| crystal | space group | system | theory | remark | result |
|---|---|---|---|---|---|
| AuGeAs2 | I-42d | - | r²SCAN | - | field gradient Vzz (Au) 8.85 ×10²¹ V/m²; field gradient's asymmetry (Au) 0.00; quadrupole coupling size (Au) 117 MHz; highest NQR line (Au) 58.6 MHz |
| WFeAl | I4mm, #107 | - | r²SCAN+SOC | - | magnetic anisotropy constant 0.70 MJ/m³; magnetic anisotropy energy 0.18 meV per magnetic atom |
| Mg5Zr | P-1, #2 | - | r²SCAN | - | electrons outside the atoms per formula unit 0.15 |
| AgMg2AlSe4 | I-42m, #121 | missing Al atom | HSE | further charges may be stable | transition level above valence band (0/-1) 1.32 eV; transition level below conduction band (0/-1) 1.59 eV |